First-principles data

When an O atom (bonded to 2 In, 1 Ga and 1 Zn; 3.20 Å from the defect) at an O vacancy (charge 0; the missing O was bonded to 2 In and 1 Ga; nearest metals Ga at 1.6 Å, In at 1.8 Å, In at 2.4 Å, Ga at 3.4 Å and In at 3.6 Å) in amorphous InGaZnO4 of low density (4.75 g/cm³) is calculated with r²SCAN (remark: not checked against measurements; a learned potential made the glass; with the core hole its sign may differ), the initial-state O 1s core-level shift (CLS) from the mean O binding energy in the defect-free film is 0.23 eV and the initial-state O 1s core-level binding energy shift relative to the same atom in the defect-free structure is -0.21 eV.
We ran r²SCAN on an O atom (bonded to 3 In and 1 Zn; 3.90 Å from the defect) at interstitial H (charge -1; as a hydroxyl; nearest metals Zn at 2.4 Å, In at 2.4 Å, In at 2.8 Å, Zn at 3.0 Å and In at 3.0 Å) in amorphous indium-zinc oxide (1:2 In:Zn) (remark: not checked against measurements; a learned potential made the glass; it may ionize in a larger cell; metals trap two of the electrons, and in HSE06 such forms are almost never as stable as charge +1; without the cell's charged background, about 0.2 eV higher per unit of positive charge; with the core hole its sign may differ) and found that its initial-state O 1s core-level shift (CLS) from the mean O binding energy in the defect-free film is -0.17 eV and its initial-state O 1s core-level binding energy shift relative to the same atom in the defect-free structure is -0.02 eV.
We ran r²SCAN on an O atom (bonded to 1 In, 1 Ga and 2 Zn; 3.86 Å from the defect) at an O vacancy (charge +2; the missing O was bonded to 2 In and 2 Zn; nearest metals In at 2.2 Å, Zn at 2.2 Å, Zn at 2.2 Å, In at 2.3 Å and Zn at 3.6 Å) in amorphous In-Ga-Zn-O (In:Ga:Zn = 5:1:6) (remark: not checked against measurements; a learned potential made the glass; includes a lasting rearrangement of the glass; without the cell's charged background, about 0.2 eV higher per unit of positive charge; with the core hole its sign may differ) and found that its initial-state O 1s core-level shift (CLS) from the mean O binding energy in the defect-free film is 0.15 eV and its initial-state O 1s core-level binding energy shift relative to the same atom in the defect-free structure is -0.17 eV.